DFT results

At the r²SCAN+rVV10 level, Rb3Ce2NpS6 in C2/m shows a net magnetic moment μ of 0.50 Bohr magnetons per atom. According to HSE06, C12H9ClN2O4S in Cc, no. 9 has a calculated energy gap of 3.06 eV. At the r²SCAN+U level, Fr2CrH4F10 in P21/c, no. 14 shows a shortest H–F bond length of 0.96 Å, a shortest Cr–F bond length of 1.80 Å and a shortest Fr–F bond length of 3.16 Å. At the r²SCAN+rVV10 level, Ce2SeCl2 in R-3m shows a shortest Ce–Cl bond length of 2.91 Å and a shortest Ce–Se bond length of 2.94 Å.